First-principles data

alpha-SnS [Pnma], sheet, 3 layers by r2SCAN+rVV10 → ionization potential (IP) 4.57 eV; vs expt.: SnS (Pnma): ionisation energy = 4.71 eV (single crystal, 300 K, XPS)